DFT results

Q: What does r2SCAN-D4//ωB97X-D3(BJ) give for the gas-phase dissociative ionization e⁻ + PH2(OiPr) → PH2 + OiPr⁺ (rearranged) + 2 e⁻ (remark: not checked against measurements)?
A: The 0 K thermochemical threshold energy is 8.79 eV.

Task: estimate the B2GP-PLYP-D3(BJ)//ωB97X-D3(BJ) result for the gas-phase dissociative electron attachment e⁻ + SnMe3F → SnMe3⁻ + F (remark: not checked against measurements).
Answer: 0 K thermochemical threshold energy 3.74 eV

Task: estimate the rev-vdW-DF2 result for Ti in place of one W atom in the top plane of the W(110) surface (remark: this method missed its lab check on pure metals).
Answer: formation energy of substitutional Ti on the W site (referenced to the elemental solids) -1.04 eV and impurity segregation energy, E(this site) − E(same site type 4.4 Å deep) -0.17 eV

Q: What does r2SCAN meta-GGA give for chlorine on Si sites in the tetragonal WSi<sub>2</sub>(110) / N-terminated TiN(111) coincidence interface (substitutional solute on the Si sublattice at 1.1 Å from the interfacial plane, 0.71 nm² per solute, 4:9 supercell matching, rotation 0.2°, in-plane strain in TiN of 1.2% and 0.4%) (remark: not checked against measurements; an idealized interface, with no sites tried inside the TiN; the solute relaxes over 1 Å off that site)?
A: The E<sub>seg</sub> vs. substitutional solute in bulk WSi<sub>2</sub> (E<sub>seg</sub> < 0: segregation favored) is -2.86 eV.

Task: estimate the RPA@r2SCAN on r2SCAN+rVV10 geometries result for ZnO in the B4 (wurtzite) structure (stress-free, uniform polarization reversal through the layered hexagonal structure) (remark: not checked against measurements).
Answer: transition-state energy for polarization switching, relative to the initial polar state 106.7 meV per formula unit

Q: What does LAK on r2SCAN geometries give for an O atom (bonded to 2 In and 2 Zn; 2.85 Å from the defect) at interstitial H (charge +1; as a hydroxyl; nearest metals Zn at 2.2 Å, Zn at 2.3 Å, In at 2.4 Å, Zn at 2.8 Å and In at 2.9 Å) in non-crystalline In-Zn oxide of metal composition In:Zn = 1:1 (remark: such values missed their lab check; a learned potential made the glass; the sign means little, as η is near 1)?
A: The ¹⁷O quadrupolar coupling constant C_Q is 1.10 MHz.

Q: What does DFT (PBEsol) give for P on As's site in zinc-blende AlAs (space group F-43m) (neutral)?
A: The P–Al distance to the 4 nearest Al neighbors is 2.40 Å and the k<sub>stretch</sub>(P–Al) for the 4 nearest Al atoms is 5.6 eV/Å².

Q: What does PBE0-D3(BJ) on r2SCAN+rVV10 geometries give for the reaction Si-O + H2O → Si-OH + H-O of one molecule with one Si-O bond in amorphous SiOCN with 11% H (modelled as Si40O40N18C10H14) (at one 1.66 Å bond picked as typical, with the attacked Si bonded to 2 O, 1 N and 1 C, and the leaving O to 2 Si at an angle of 120° to the bond) (remark: the glass is a bond-switching model; the attacked bond doesn't fully break)?
A: The theoretical transition-state band gap at Γ is 6.16 eV and the theoretical E<sub>g</sub> (supercell, Γ, product state) is 6.15 eV.